{"formula": "cyclo[CCCH(O)CHCHCH]* → CHCHCHCCCHO* on Mo(110)", "xc": "RPBE//rev-vdW-DF2", "activation energy from the adsorbed reactant [eV]": 0.93}
{"formula": "the reaction MoO(OH)* → MoO2* + H* on Si-terminated Mo5Si3(110)", "xc": "RPBE//rev-vdW-DF2", "activation energy from the adsorbed reactant [eV]": 1.16}
{"formula": "dissociation of SiCl₂* into SiCl* and Cl* on the Si-terminated CoSi₂(111) surface precovered with 16.1 Si atoms/nm²", "case": "1.12 nm² of surface per periodic cell", "xc": "RPBE//rev-vdW-DF2", "activation energy from the adsorbed reactant [eV]": 0.60, "reverse activation barrier from the separately adsorbed products [eV]": 0.89, "saddle-point energy with respect to the gaseous reactant [eV]": -0.51, "E_TS(covered) − E_TS(clean), both relative to the gas phase [eV]": 0.32}
{"formula": "the reaction SiClCH3* → SiCH3* + Cl* on Si-terminated tetragonal WSi2(112)", "xc": "r2SCAN+rVV10//rev-vdW-DF2", "remark": "the same calculation in rev-vdW-DF2 missed its lab check", "activation energy from the adsorbed reactant [eV]": 0.37}
{"formula": "the reaction Rh(CH2CHCH2)* → Rh* + CH2CHCH2* on Rh(111)", "xc": "optB88-vdW//rev-vdW-DF2", "remark": "the same calculation in rev-vdW-DF2 missed its lab check", "activation energy from the adsorbed reactant [eV]": 0.41}
{"formula": "reaction Ti(N(CH3)2)2(NH)* → Ti(N(CH3)2)2N* + H* on N/Ti-terminated TiN(100)", "xc": "RPBE//rev-vdW-DF2", "activation energy from the adsorbed reactant [eV]": 1.22}
{"formula": "reaction Co(iPr-amd)* → Co* + iPr-amd* on Co/Si-terminated CoSi(100)", "case": "iPr-amd: N,N'-diisopropylacetamidinate", "xc": "RPBE//rev-vdW-DF2", "remark": "DFT didn't follow the whole path", "activation energy from the adsorbed reactant [eV]": 1.19}
{"formula": "cleavage of chlorine from surface-bound SiCl₃I, with SiCl₂I and Cl both staying adsorbed, on C54-TiSi₂(111) terminated by silicon", "xc": "RPBE//rev-vdW-DF2", "remark": "the reactant is unbound in this method, so this means little", "activation energy from the adsorbed reactant [eV]": 0.80}
{"formula": "scission of surface-bound CH₃OH into surface-bound CH₃ and OH on the Al/Rh termination of RhAl(110)", "xc": "r2SCAN+rVV10//rev-vdW-DF2", "remark": "the same calculation in rev-vdW-DF2 missed its lab check", "activation energy from the adsorbed reactant [eV]": 1.48, "saddle-point energy with respect to the gaseous reactant [eV]": 0.70}
{"formula": "elementary step CH₂CHCHC* + * → CHCHCHC* + H* on RuAl(100) with Al termination", "xc": "RPBE//rev-vdW-DF2", "activation energy from the adsorbed reactant [eV]": 1.31}
{"formula": "W(CH)_ads → W_ads + CH_ads on tungsten (110)", "xc": "rev-vdW-DF2", "remark": "this method missed its lab check", "activation energy from the adsorbed reactant [eV]": 0.12}
{"formula": "AlCl₂F* → AlCl₂* + F* on Al/Ni-terminated NiAl(110)", "xc": "RPBE//rev-vdW-DF2", "activation energy from the adsorbed reactant [eV]": 0.64, "saddle-point energy with respect to the gaseous reactant [eV]": -0.31}